{"compound": "rutile hafnium oxide", "method": "revPBE", "remark": "doubtful: it includes the strain energy of another functional's geometry", "energy relative to the fluorite phase [meV atom⁻¹]": -77.59}
{"compound": "monoclinic zirconia", "method": "DFT-PBE", "energy relative to the fluorite phase [meV atom⁻¹]": -71.99}